| compound | system | functional | remark | result |
|---|---|---|---|---|
| amorphous InGaZnO4 of low density (5.24 g/cm³) | O atom (neighbours Zn at 1.92 Å (which has 4 O), Zn at 1.97 Å (4 O), Zn at 2.13 Å (4 O), In at 2.17 Å (6 O)), defect-free, quenched sample 5, 1 eV broadening, energy scale calibrated to ZnO's measured peak | r2SCAN with half a core hole | such values missed their lab check; a learned potential made the glass | O K-edge XANES onset energy at σ = 0.25 Mb 531.97 eV; centre of gravity of the oxygen K-edge X-ray absorption spectrum over 528–548 eV 538.67 eV; X-ray absorption peak energy E_p (O K edge, 1st of 3 peaks) 534.9 eV; O K-edge absorption peak energy (2nd of 3 peaks) 536.5 eV; position of the 3rd of 3 oxygen K-edge X-ray absorption peaks 540.4 eV |
| amorphous ternary oxide containing gallium and zinc in a mole ratio of 1 to 1 | O atom (neighbours Ga at 1.80 Å (which has 4 O), Zn at 1.95 Å (4 O), Zn at 1.98 Å (4 O); 3.4 Å from the defect) at an O vacancy (charge 0; the missing O was bonded to 2 Ga and 1 Zn; nearest metals Ga at 1.5 Å, Ga at 1.7 Å, Zn at 2.5 Å, Ga at 3.5 Å and Ga at 3.8 Å), broadened by 1 eV, energy scale aligned to the experimental peak of ZnO | r2SCAN with half a core hole | such values missed their lab check; a learned potential made the glass | O K-edge XANES onset energy at σ = 0.25 Mb 531.97 eV; centre of gravity of the oxygen K-edge X-ray absorption spectrum over 528–548 eV 538.99 eV; X-ray absorption peak energy E_p (O K edge, 1st of 3 peaks) 535.0 eV; O K-edge absorption peak energy (2nd of 3 peaks) 538.2 eV; position of the 3rd of 3 oxygen K-edge X-ray absorption peaks 543.2 eV |
| amorphous In-Ga oxide (In:Ga = 1:5) | O atom (neighbours Ga at 1.85 Å (which has 4 O), Ga at 1.92 Å (5 O), Ga at 1.94 Å (4 O)), defect-free, quenched sample 2, 1 eV broadening, energy scale calibrated to ZnO's measured peak | r2SCAN with a full core hole | such values missed their lab check; a learned potential made the glass | O K-edge XANES onset energy at σ = 0.25 Mb 532.94 eV; centre of gravity of the oxygen K-edge X-ray absorption spectrum over 528–548 eV 539.12 eV; X-ray absorption peak energy E_p (O K edge, 1st of 3 peaks) 534.5 eV; O K-edge absorption peak energy (2nd of 3 peaks) 542.6 eV; position of the 3rd of 3 oxygen K-edge X-ray absorption peaks 545.5 eV |
| amorphous phase of In-Ga-Zn-O with 1:4:1 cation stoichiometry | O atom (neighbours Ga at 1.87 Å (which has 4 O), Ga at 1.89 Å (5 O), Ga at 2.14 Å (6 O)), quenched sample no. 6, free of defects, convolved with a 1 eV broadening function, energies calibrated on the observed peak of ZnO | r2SCAN with a full core hole | such values missed their lab check; a learned potential made the glass | O K-edge XANES onset energy at σ = 0.25 Mb 531.91 eV; centre of gravity of the oxygen K-edge X-ray absorption spectrum over 528–548 eV 538.65 eV; X-ray absorption peak energy E_p (O K edge, 1st of 4 peaks) 533.9 eV; O K-edge absorption peak energy (2nd of 4 peaks) 537.7 eV; position of the 3rd of 4 oxygen K-edge X-ray absorption peaks 539.4 eV; 4th peak energy in O K-XANES (of 4 peaks) 546.5 eV |
| amorphous In-Ga-Zn oxide (In:Ga:Zn = 1:1:2) | O atom (of a hydroxyl; neighbours Ga at 2.07 Å (which has 5 O), In at 2.12 Å (4 O); H at 0.979 Å; 0.98 Å from the defect) at interstitial H (charge +1; as a hydroxyl; nearest metals Ga at 2.5 Å, In at 2.6 Å, In at 2.7 Å, Ga at 2.9 Å and Zn at 3.0 Å), 1 eV broadening, energy scale calibrated to ZnO's measured peak | LAK with a full core hole on r2SCAN geometries | such values missed their lab check; a learned potential made the glass | O K-edge XANES onset energy at σ = 0.25 Mb 532.83 eV; centre of gravity of the oxygen K-edge X-ray absorption spectrum over 528–548 eV 539.11 eV; X-ray absorption peak energy E_p (O K edge, 1st of 2 peaks) 536.7 eV; O K-edge absorption peak energy (2nd of 2 peaks) 540.7 eV |